DFT results

formula & symmetry & method & remark & barrier to splitting gaseous CH4 in RPBE [eV] & transition-state energy for splitting CH4 in RPBE [eV] & energy of CH4's fragments side by side in RPBE [eV] \\
\hline
tetragonal FePd8(301) surface & I4/mmm, No. 139 & RPBE & on (301), next to Pd & 1.169 & 1.17 & 0.54 \\
tetragonal Y5AuTe4(001) surface & I4/m, No. 87 & RPBE & on (001), C next to Y, H to Au and Y & 1.213 & 1.21 & 0.32 \\